With DFT-HSE06, we obtain for W₃MoCrN₅ (P3m1) (remark: doubtful: the cell's symmetry or starting geometry may have kept it from a lower structure) a N(E) within ~0.4 eV of EF of 0.511 states/eV per atom. Calculations on Zn at the Cu position (Zn_Cu) in La₂Pd₂Cu (C2/m) (1/6 substitution) with DFT-r2SCAN yield a N(E) within ~0.4 eV of EF of 0.711 states/eV per atom.